| crystal | symmetry | case | functional | remark | result | observed |
|---|---|---|---|---|---|---|
| Ni₂CoRu₃WTi | P4̄m2 | - | DFT-r2SCAN | - | volume 13 Å3/atom | - |
| HgIn₂Te₂ | P1̄ | neutral Te interstitial, cell size N_atoms = 30 | SOGGA | doubtful: a label or description may not fit the structure that was computed | DOS within ~0.4 eV of EF 0.345 states/eV per atom | - |
| LaNiAu2 | Cmcm | (001) surface, 3.7 Å film | DFT-r2SCAN | - | calculated energy gap 0.0 eV | - |
| Al₃IrNb₂ | P6₃/mmc | (101̄0)-oriented surface, thickness t = 8.9 Å | r2SCAN+SOC | - | surface energy per unit area 1.9 J/m2 | - |
| alpha-RuP₄ | P2₁/c | Pb replacing P (next to 3 P and 1 Ru), substitution level 1/24 | DFT-HSE06 | - | calculated max. energy gap near EF 0.668 eV; calculated HOMO-LUMO energy gap ΔEHL 0.000 eV | undoped RuP4 (r, CdP4 type, P21/c): band gap 0.38 eV (powder, 300 to 500 K, thermal gap, twice the resistivity activation energy, resistivity vs temperature) |
| PdBaGe₂ | R3̄m | (112̄0)-oriented surface, thickness t = 6.4 Å | HSE03+SOC | doubtful | DOS within ~0.2 eV of EF 0.414 states/eV per atom | - |
| HfTiNb2Ge2 | I4mm | - | DFT-r2SCAN | - | unit-cell edge length a 3.811 angstrom; lattice parameter c 14.54 angstrom; mass density 8.765 g cm⁻³; mean NN distance 2.690 angstrom; closest atom–atom distance 2.674 angstrom | - |
| BiSn₂Pd₉ | P4/mmm | - | DFT-r2SCAN | - | ΔHf -0.4 eV atom⁻¹ | - |
| Pd₉TiMg₂ | P4/mmm | Sc replacing Ti, substitution level 1/4 | r2SCAN+SOC | doubtful: it includes the strain energy of another functional's geometry | ΔE_sub -0.6 eV | - |
| CuSbS₂ | P1̄ | neutral Sb vacancy, cell size N_atoms = 32 | DFT-r2SCAN | - | calculated max. energy gap near EF 1.162 eV; calculated HOMO-LUMO energy gap ΔEHL 0.000 eV | undoped CuSbS2 (phase not stated): band gap 1.55 eV (300 K, indirect, optical absorption) |
| SnGe2Se2Te | Cmc21 | (110) surface, 17.1 Å film | DFT-HSE06 | - | calculated energy gap 1.2 eV | - |
| Ti₃CN₂ | P4/nmm | (1 0 0)-oriented surface, thickness t = 9.0 Å | DFT-r2SCAN | - | electron work function 3.3 eV | - |
| NbAs₂ | C2/m | - | MS2 | doubtful: it includes the strain energy of another functional's geometry | ΔHf -0.6 eV atom⁻¹ | - |
| Ti5Rh3 | P63/mcm | neutral Rh vacancy, 32-atom cell, Ti-rich | optB88-vdW | doubtful: it includes the strain energy of another functional's geometry | E_form 1.6 eV | - |
| NiRu₂ | Cmcm | Co replacing Ni, substitution level 1/12 | DFT-PBEsol | - | ΔE_sub 0.0 eV | - |
| Pd₃Ta | Pmmn | (0 0 1)-oriented surface, thickness t = 9.7 Å | DFT-HSE06 | - | DOS within ~0.2 eV of EF 0.419 states/eV per atom | - |
| CaMg5Pt6 | Cmmm | (010) surface, 19.1 Å film | DFT-PBEsol | - | electron work function 4.1 eV | - |
| TiV5CrMo | Immm | - | DFT-PBEsol | - | calculated energy gap 0.0 eV | - |
| CoIr | R3̄m | (101̄1)-oriented surface, thickness t = 6.8 Å | PET-OMat-S (machine-learned potential) | - | surface energy per unit area 2.4 J/m2 | - |
| FeCo4Pt5 | Pmmm | (110) surface, 4.3 Å film | PBEsol+DMFT | - | largest local d moment surviving at long times in the paramagnet 2.965 Bohr magnetons; highest instantaneous on-site magnetic moment of the d electrons 3.091 Bohr magnetons | - |
| Hf3ZrC2N2 | R3m | (11-20) surface, 4.8 Å film | HISS | - | DOS within ~0.2 eV of EF 0.207 states/eV per atom | - |
| Zn₂ZrY | Fm3̄m | (1 1 0)-oriented surface, thickness t = 7.2 Å | DFT-PBEsol | - | calculated energy gap 0.0 eV | - |
| InGaSbBi | I2₁2₁2₁ | - | MACE-MPA-0 (machine-learned potential) | - | polycrystalline shear modulus in the Voigt-Reuss-Hill approximation 16.60 GPa; VRH Young's modulus 43.85 GPa; maximum zone-centre phonon frequency ω_max of the modelled cell 187.1 cm-1; ΔH_mix relative to In₂SbBi (I4̄2d) and Ga₂SbBi (I4̄2d) 6.213 meV per atom; ν_VRH 0.321; polycrystalline longitudinal sound velocity 3.177 km s⁻¹ | - |
| Al₄Ga₂N₃As₃ | P3m1 | - | optB86b-vdW | - | DOS within ~0.4 eV of EF 0.087 states/eV per atom | - |
| Ni₃Co₅Fe₂ | P3m1 | Pt replacing Co (site 5 of 5), 20% Pt doping | AM05 | - | DOS within ~0.4 eV of EF 1.374 states/eV per atom; spin polarization near EF -46.23 %; total spin magnetic moment of the cell 13.54 Bohr magnetons; largest atomic spin magnetic moment 2.431 Bohr magnetons | - |
| Ti2WRu | P4/mmm | (110) surface, 8.7 Å film | MACE-MPA-0 (machine-learned potential) | - | surface energy per unit area 2.4 J/m2 | - |
| SrCo2Ga2 | P4/nmm | (100) surface, 8.3 Å film | optB88-vdW | doubtful: it includes the strain energy of another functional's geometry | surface energy per unit area 1.3 J/m2 | - |
| NiSi₂ | Fm3̄m | - | DFT-r2SCAN | - | unit-cell edge length a 5.384 angstrom | a = 5.406 Å (cubic) |
| Sn3Si11 | I-4m2 | neutral Si-on-Sn antisite (site 1 of 2), 28-atom cell | HSE12 | - | calculated max. energy gap near EF 0.979 eV; calculated HOMO-LUMO energy gap ΔEHL 0.979 eV | - |
| SnZr₂ | P4/nmm | Ga replacing Sn, substitution level 1/8 | DFT-r2SCAN | - | DOS within ~0.4 eV of EF 0.787 states/eV per atom | - |
| Ga₅InSc₆ | Immm | neutral Sc vacancy (next to 6 Ga, 2 In and 6 Sc), cell size N_atoms = 24 | DFT-r2SCAN | - | DOS within ~0.4 eV of EF 0.575 states/eV per atom | - |
| RuSbP | Pmn2₁ | - | DFT-PBEsol | - | polycrystalline shear modulus in the Voigt-Reuss-Hill approximation 105.6 GPa; VRH Young's modulus 260.0 GPa; ν_VRH 0.231; polycrystalline longitudinal sound velocity 6.138 km s⁻¹; aggregate shear-wave velocity VS 3.631 km s⁻¹; Debye temperature (elastic) 460.9 K | - |